Calculated properties

Pd2Te3 [R-3c, No. 167] was studied in DFT-r2SCAN (remark: doubtful: it relaxed to a cell whose proportions differ from the given one's by over 8%), where its density of states within about 0.4 eV of the Fermi energy equals 0.514 states/eV per atom.
Within DFT-HSE06, the (010) surface of InAu2SnBi [C2/m] (6.7 Å film) (remark: doubtful: it includes the strain energy of another functional's geometry) is found to have a surface energy γ of 0.54 J m⁻².
A (1 0 0) slab of Pt3Ni [I4/mmm, No. 139] (5.7 Å film) was studied in DFT-HSE06 (remark: doubtful: the cells may be in different spin or electronic states, so their differences needn't come from the stated change), where its magnetic moment equals 0.51 μB/atom.
Within SevenNet-l3i5 (machine-learned potential), B substituting for C (next to 4 Nb and 1 Ta) in TaNbC2 [P-3m1] (1 in 16) is found to have a substitution energy E_sub of 0.86 eV.
S incorporated on the O sublattice (site 3 of 4) in K6CuSi2O8 [P-1, No. 2] (6.25% S) was studied in DFT-HSE06, where its computed largest spacing between adjacent energy levels near the Fermi level equals 2.922 eV, its computed energy separation between the highest filled and lowest empty states equals 2.922 eV, its total magnetic moment per cell equals 2 μB and its largest on-site spin moment equals 0.679 μB.
Within DFT-r2SCAN, Zn incorporated on the Al sublattice (next to 1 As and 3 P) in Al6P5As [C222, No. 21] (1 in 24) is found to have a length of lattice vector a of 5.516 Å, a lattice parameter b of 16.52 Å, a lattice parameter c of 5.506 Å, a ⟨d⟩ from the doped site to its 4 NNs of 2.389 Å and a relative change in volume per atom of -0.086 %.
Within DFT-PBEsol, YCo2AlC [Cmcm] is found to have a formation enthalpy of -0.43 eV atom⁻¹.
NaAgF2 [C2/m, No. 12] was studied in DFT-r2SCAN, where its average electron effective mass equals 0.98 mₑ.
Within DFT-r2SCAN, a (0 0 1) slab of SrPdSi [P213, No. 198] (9.7 Å film) is found to have an average distance from each atom to its closest neighbor of 2.580 Å, a distance between the top and bottom atomic planes of the slab of 8.392 Å and a shortest interatomic contact of 2.286 Å.
A (0 0 1) slab of MgSnGe2O6 [C2/c, No. 15] (8.0 Å film) was studied in DFT-PBEsol, where its surface energy γ equals 0.83 J m⁻².
Within DFT (LDA), a neutral S-on-Si antisite in BaAg2SiSTe3 [P1, No. 1] (32-atom cell, from the pure elements) (remark: doubtful: it includes the strain energy of another functional's geometry) is found to have a ΔEf of 1.82 eV.
Within r²SCAN+D3(BJ), a (1 1 0) slab of La8PtAu2 [C2/m, No. 12] (10.0 Å film) (remark: doubtful: it includes the strain energy of another functional's geometry) is found to have a surface energy γ of 1.04 J m⁻².